{"formula": "Ta2NbTiSi4", "sg": "Pmm2, no. 25", "xc": "optB88-vdW", "remark": "doubtful: it includes the strain energy of another functional's geometry", "ΔH_f [eV atom⁻¹]": -0.25}